Computed values

Crystal; Symmetry; Case; Functional; Mean Fermi velocity vF [×10⁵ m/s]
C1 Nb2 P1; P6_3/mmc, #194; structure optimized with r2SCAN; r²SCAN; 6.67